According to HSE, the point defect P$_{N}$ (site 4 of 4) in AlGa$_{3}$In$_{2}$N$_{6}$ in R3, rhombohedral (substituted fraction x = 1/12) has a computed largest gap near E$_{F}$ of 2.078 eV and a computed energy gap between occupied and unoccupied states of 2.078 eV. According to SOGGA11-X, the point defect In$_{Cd}$ in ordered Mg$_{0.4}$Cd$_{0.4}$Zn$_{0.2}$Te in I$\bar{4}$m2, tetragonal (x_In = 25%) (remark: doubtful: a missing or small moment may come from starting with too little spin, or none) has a computed largest gap near E$_{F}$ of 2.025 eV, a net spin magnetization integrated over the cell of 0.000 μ_B and a largest local magnetic moment (spin contribution) of 0.000 μ_B. At the HSE level, the neutral point defect V$_{Se}$ (site 1 of 5) in a sheet of SnZr$_{4}$Se$_{10}$ (cell size N$_{atoms}$ = 30) shows a computed largest gap near E$_{F}$ of 0.902 eV and a computed energy gap between occupied and unoccupied states of 0.262 eV. In experiments on undoped SnZnAs2 (I-42d), the band gap is 0.7 eV. According to HSE, the point defect Na$_{Zn}$ in chalcopyrite SnZnAs$_{2}$ (substituted fraction x = 1/8) has a computed largest gap near E$_{F}$ of 0.396 eV, a computed energy gap between occupied and unoccupied states of 0.000 eV and a largest local magnetic moment (spin contribution) of 0.111 μ_B.